Simulation summary

Sn3STe2 in P-3m1, In substituting for Sn (InSn) (next to 6 Te), 1 in 12; WC; calculated highest occupied to lowest unoccupied eigenvalue gap: 0.000 eV
LaTaN2O in Fmmm, Si substituting for N (SiN) (6-fold site), 1 in 12; PBEsol; calculated highest occupied to lowest unoccupied eigenvalue gap: 0.000 eV
C, sheet; PBE+rVV10L; calculated highest occupied to lowest unoccupied eigenvalue gap: 0.000 eV
In7P5As2 in P1; LDA; calculated highest occupied to lowest unoccupied eigenvalue gap: 0.174 eV
In6PAs5 in P3m1, C substituting for As (CAs) (site 2 of 5), 1 in 20; r2SCAN; calculated highest occupied to lowest unoccupied eigenvalue gap: 0.000 eV
GaAl5P4Sb2 in P1, Ge substituting for Sb (GeSb) (next to 4 Al), 1 in 4; vdW-DF-cx; calculated highest occupied to lowest unoccupied eigenvalue gap: 0.000 eV
ordered Hg0.5Zn0.5O in P3m1; HSE03; calculated highest occupied to lowest unoccupied eigenvalue gap: 0.184 eV
TiZrS4 in P-3m1; PBE+D3(BJ); calculated highest occupied to lowest unoccupied eigenvalue gap: 0.025 eV
Cd5HgSe2Te4 in P3m1; PBE+D3(BJ); calculated highest occupied to lowest unoccupied eigenvalue gap: 0.000 eV
Mo4SSe4Te3 in P3m1, neutral vacant S site (VS), 48-atom cell; LDA; calculated highest occupied to lowest unoccupied eigenvalue gap: 0.000 eV
GaAl2AsSb2 in P3m1, Te substituting for Sb (next to 1 Al and 3 Ga), 1 in 8; PBE; calculated highest occupied to lowest unoccupied eigenvalue gap: 0.000 eV
ordered GaTe0.5Se0.5 in P-6m2, neutral vacant Se site (VSe), 32-atom cell; PBEsol+D3(BJ); calculated highest occupied to lowest unoccupied eigenvalue gap: 0.000 eV
Mg2Zn2SiGeS8 in C2/m, Al substituting for Zn (AlZn), 1 in 4; r2SCAN+D3(BJ)-ATM; calculated highest occupied to lowest unoccupied eigenvalue gap: 0.000 eV
hexagonal Na3Sb, Pb substituting for Na (PbNa) (11-fold site), 1 in 18; RPBE; calculated highest occupied to lowest unoccupied eigenvalue gap: 0.173 eV
InGaAl2N4 in P-42m, neutral vacant In site (VIn), 64-atom cell; HSE06; calculated highest occupied to lowest unoccupied eigenvalue gap: 1.116 eV; net spin magnetic moment per cell: 3 μ_B; maximum site-projected spin moment: 0.515 μ_B
Sn3Si3N8 in Pm, Bi substituting for Si (site 2 of 3), 1 in 6; PBEsol; calculated highest occupied to lowest unoccupied eigenvalue gap: 0.000 eV
PbCdSeTe in R3m, Au substituting for Cd (AuCd), under -0.5% of biaxial strain in the (0001) plane, 14.3% Au; LDA (remark: doubtful); calculated highest occupied to lowest unoccupied eigenvalue gap: 0.000 eV
Y3InC in Pm-3m, N substituting for C (NC), 25% N; PBEsol; calculated highest occupied to lowest unoccupied eigenvalue gap: 0.000 eV
Si3GeSn2 in P1; PBEsol; calculated highest occupied to lowest unoccupied eigenvalue gap: 0.000 eV
ordered Ta0.5Nb0.5P in P1; PBEsol; calculated highest occupied to lowest unoccupied eigenvalue gap: 0.000 eV
HfTiS2Se2, Cl substituting for S (ClS) in a sheet, 1 in 12; PBEsol; calculated highest occupied to lowest unoccupied eigenvalue gap: 0.000 eV
PbSnS2 in R-3m, Se substituting for S (SeS), 1 in 14; LDA; calculated highest occupied to lowest unoccupied eigenvalue gap: 0.084 eV
Ni6MnO8 in R-3m, neutral vacant Ni site (VNi) (site 2 of 2), 30-atom cell; PBE (remark: doubtful); calculated highest occupied to lowest unoccupied eigenvalue gap: 0.000 eV
Bi2Sb2Se3Te3 in P1, neutral Te on the Se site (TeSe) (next to 1 Bi and 2 Sb), 30-atom cell; RPBE+D3; calculated highest occupied to lowest unoccupied eigenvalue gap: 0.178 eV
MnIn2O4 in I41/amd, Br substituting for O (BrO), 1 in 16; PBE; calculated highest occupied to lowest unoccupied eigenvalue gap: 0.000 eV; calculated largest energy gap near the Fermi level: 0.255 eV
SnSb2Te4 in R-3m; LDA; calculated highest occupied to lowest unoccupied eigenvalue gap: 0.200 eV
ordered Sn0.5Ge0.5O2 in Cmmm, Cr substituting for Ge (CrGe), 1 in 4; HSEsol; calculated highest occupied to lowest unoccupied eigenvalue gap: 1.875 eV; net spin magnetic moment per cell: 2 μ_B; maximum site-projected spin moment: 2.089 μ_B
tetragonal InTe, Pb substituting for In (PbIn) (4-fold site), 1 in 16; LDA (remark: doubtful: the moment doesn't fit the electron count, so bands are partly filled on this k-mesh); calculated highest occupied to lowest unoccupied eigenvalue gap: 0.000 eV
Si3Ge2Sn in P3m1, As substituting for Ge (AsGe) (next to 4 Si), under +1% of biaxial strain in the (0001) plane (on the ordered crystal's own axes), 1 in 8; HSE06; calculated highest occupied to lowest unoccupied eigenvalue gap: 0.000 eV
SnMoS4 in P-6m2; PBE; calculated highest occupied to lowest unoccupied eigenvalue gap: 0.072 eV
InGa6Sb7 in Imm2, Se substituting for Sb (SeSb) (site 2 of 4), 14.3% Se; TPSS; calculated highest occupied to lowest unoccupied eigenvalue gap: 0.000 eV
Cd7HgSe6Te2 in Amm2, I substituting for Se (ISe) (site 4 of 4), 1 in 12; rev-vdW-DF2; calculated highest occupied to lowest unoccupied eigenvalue gap: 0.000 eV